Simulation summary

Compound  Case  Method  Remark  Result
c-Si  Sb-Te pair (SbSi–TeSi), ground-state configuration in each charge state  r2SCAN  the pair may not be bound  ΔV_rel (q = +2, E_F = E_V) 26.0 Å3; Ω_rel for q = +2 with E_F at the conduction-band minimum 20.3 Å3; strain derivative of the defect formation energy, dE_f/dε, for biaxial tension in the (001) plane, q = +2, E_F at the VBM -199 meV/%; strain derivative of the defect formation energy for uniaxial stress along [110] (tensile strain positive), charge state +2, E_F at the VBM, minimum over defect orientations -109 meV/%; strain coefficient of the formation energy (tension positive) for uniaxial loading along [110] with free lateral relaxation, most positive over orientations, charge +2, Fermi level at E_V -77 meV/%
cubic GaAs  antisite Ga on the As sublattice (GaAs), ground-state configuration in each charge state  HSE06  the spin is unsure  relaxation volume in charge state 0 9.0 Å3; strain derivative of the formation energy in charge state 0 under tensile biaxial strain in the (001) plane -47 meV/%; strain sensitivity of the defect formation energy under [110] uniaxial tensile stress, signed minimum over orientations (q = 0) -50 meV/%; maximum ∂E_form/∂ε over orientations, uniaxial tension along [110] with lateral relaxation, charge state 0 4 meV/%